Simulation summary

At the ωB97M-V/C-PCM//B3LYP-D4 level, the aqueous reaction Si(NH₂)F₂-N(SiH₃)₂ + HF₂⁻ (Si–N scission, SiN_x cluster model) (with 3 extra explicit water molecules and 1 M etchant, via an associative route) (remark: this method missed its lab check) shows a Gibbs energy of the product complex relative to the separated reactants (25 °C) of -98.5 kJ/mol. At the PBE0-D3(BJ)/SMD//B3LYP-D4 level, the scission of the germanium–oxygen bond in Ge(OH)₃-OSi(OH)₃ (a molecular model for the oxide of SiGe) by HCl in water (associative reaction path, 1 M etchant as a preformed complex, 3 added explicit waters) (remark: this method missed its lab check) shows a Gibbs energy of the product complex relative to the separated reactants (25 °C) of 8.1 kJ/mol. According to ωB97M-V/SMD//B3LYP-D4, Ga–O cleavage of [Ga(OH)₃-OSi(OH)₃]⁻(aq) by HF₂⁻(aq) (Ga silicate cluster model) (3 additional explicit waters, etchant concentration 1 mol/L, via initial coordination of the entering group to the metal) (remark: this method missed its lab check; continuum solvation is poor at so high a charge; includes the metal's uptake of water; the metal may hold too few waters; forms with a further bridge, which can be much lower, were left out) has a Gibbs energy of the product complex relative to the separated reactants (25 °C) of 6.1 kJ/mol. According to ωB97M-V/C-PCM//B3LYP-D4, the OH⁻-induced splitting of the Si–Si linkage in Si(SiH₃)₂(OH)-SiH₃ (a molecular model of silicon) in water with N(CH₃)₄⁺ present (associative reaction path, 1 M etchant as a preformed complex, 3 added explicit waters) (remark: this method missed its lab check) has a Gibbs energy of the product complex relative to the separated reactants (25 °C) of -112.5 kJ/mol.